Calculated properties

[transition-state theory on r2SCAN+rVV10] a-SiO2 with a free-OH surface coverage of 1.4 groups/nm², etch step (*O)3Si(OH) + HF(g) → (*O)2SiF(OH) + *OH (HF breaking the Si-O back bond, with a neighbouring group of the surface as the proton's relay), surface Si with pre-reaction bonds to O of 1.62, 1.64, 1.64 and 1.66 Å, of which the 1.64 Å one breaks, lateral cell area 1.45 nm² (remark: this method missed its lab check on barriers; one patch of a glass that a learned potential made; one site of one small amorphous model; other bonds change too; the surface is metastable, as it has a lower form): common logarithm of the rate coefficient in s⁻¹ for crossing the barrier from the adsorbed state at 25 °C = -12.7, common logarithm of the rate coefficient in s⁻¹ for crossing the barrier from the adsorbed state at 250 °C = -1.9, common logarithm of the rate coefficient in s⁻¹ for crossing the barrier from the adsorbed state at 600 °C = 3.7
[r²SCAN] silicon dangling bond back-bonded to three oxygen atoms near the interface of SiO2 with Si0.5Ge0.5(001) coherently strained to Si, 3.6 Å into the amorphous SiO2 from interface 2, total charge 0, reaction: Si-H + NH3 → Si-NH2 + H2 (remark: one path at one site in one model; the reactants have a lower arrangement; the products have a lower arrangement; not checked against measurements): total-energy change from initial to final state = -0.29 eV
[r²SCAN] Si2Ti (P6222, hexagonal), C40 phase, pure shear stress on the (0001) plane in the [-12-10] direction (remark: not checked against measurements; in r2SCAN an instability sets in before the peak): engineering shear strain at peak shear stress = 27 %
[GGA-PBEsol] tetragonal (P42/nmc) Hf0.5Zr0.5O2 with La on 6.25% of the cation sites and Ta on 6.25% of the cation sites, clamped to the polar phase's (001) plane at 0% biaxial strain, in its own lowest orientation, one quasi-random Hf14Zr14La2Ta2O64 cell (remark: the same calculation in r2SCAN+rVV10 missed its lab check; the tetragonal cell is distorted, and is tetragonal only on average): ΔE vs. polar Pca21 film = 28.7 meV per formula unit
[r2SCAN+rVV10] silicon (amorphous, hydrogenated, 10 at.% H, cell formula H12Si108), reaction Si-Si + CH3OH → Si-OCH3 + H-Si of one molecule with one Si-Si bond, one Si–Si bond (2.47 Å) chosen for a low-lying TS, with 4 Si around the attacked atom and 4 Si around the leaving atom, whose other bonds lie at 102°, 104° and 135° to it (remark: this method missed its lab check on reaction energies; a learned potential made the glass; some cells of the glass have a lower form): energy change on reaction, starting from the free gas and the gas-free glass (negative when favoured) = -0.27 eV
[PBE0-D3(BJ)/SMD//B3LYP-D4] GeH2(GeH3)-GeH3 + HO2⁻ reaction (aqueous Ge-Ge oxidation, cluster model of Ge), oxidation in a single elementary step, 1 molar etchant, 4 more waters included explicitly (remark: this method missed its lab check): relative Gibbs energy of the pre-reactive complex (25 °C, separated reactants as zero) = 18.2 kJ/mol, Gibbs energy of the transition state relative to the separated reactants (2 Ge-O bonds form, Ge-Ge breaks, O-O breaks and H transfer, 25 °C) = 111.9 kJ/mol, ΔG of the product complex vs. separated reactants (25 °C) = -310.4 kJ/mol
[LAK on r2SCAN geometries] non-crystalline In–Ga–Zn oxide with [In]:[Ga]:[Zn] = 2:3:1, O atom (bonded to 1 In and 2 Ga; 3.67 Å from the defect) at an O vacancy holding one H (charge -1; as H on metal; the missing O was bonded to 1 In and 2 Ga; nearest metals In at 1.8 Å, Ga at 1.8 Å, Ga at 2.4 Å, Zn at 2.8 Å and In at 2.9 Å) (remark: such values missed their lab check; a learned potential made the glass; metals trap two of the electrons, and in HSE06 such forms are almost never as stable as charge +1): C_Q(¹⁷O) = 3.92 MHz
[r2SCAN+rVV10] short-circuited Pd(110)/Pca2_1-Hf0.5Zr0.5O2(001)/Pd(110) heterostructure, 8 cation planes thick, ordered alloy, fcc Pd strained to fit the film, abrupt single-domain model, polarization counted from cubic fluorite, polarized from bottom to top, with one O moved from the film's outermost layer into the electrode at the bottom interface, one per 79 Å², neutral cell (remark: not checked against measurements; an electrode reconstructed; the defect may be spread over several sites): number of electrons donated by the defect to the bottom electrode's own atoms (Bader analysis) = -0.21, electron donation from the defect to the top electrode (TE) atoms by Bader partitioning = 0.13, Q_Bader (moved O) = -0.80 e, distance the moved O sits past the electrode's first metal plane = 1.05 Å
[r2SCAN+rVV10 on r2SCAN geometries] Mo interstitial in a-Sc2O3, charge state q = +5, electron chemical potential at midgap, average over the cells' most stable sites (remark: not checked against measurements; a learned potential made the glass): heat of solution relative to bulk Mo = -0.55 eV, E_sol vs. isolated Mo atom = -6.54 eV
[rev-vdW-DF2] Mn_5 on bare Si(100)-p(2×2) with tilted (buckled) dimers, lowest-energy structure found, unreacted with the surface (remark: the same calculation in r2SCAN+rVV10 missed its lab check; an atom lies within the surface; the flat form isn't level): cluster binding energy per atom with respect to atoms in vacuum (> 0 if bound) = 3.11 eV
[r2SCAN+rVV10] bare W(110), band of the C-O stretch of CO bonded to Mo (the highest in wavenumber of 3 such; one mode per cell) at the reacting site after the step Mo(CO)6 → Mo(CO)5* + CO*, 1.1 nm² cell (remark: not checked against measurements; the product may have lower forms): IR band intensity per simulation cell (electric field along the surface normal) = 630 km/mol
[HSE06 on r2SCAN geometries] amorphous oxide of In and Ga in the atomic ratio 1:5, O atom (bonded to 2 In and 1 Ga at 1.82 to 2.20 Å), defect-free quenched configuration #7 (remark: such values missed their lab check; a learned potential made the glass): C_Q(¹⁷O) = -3.44 MHz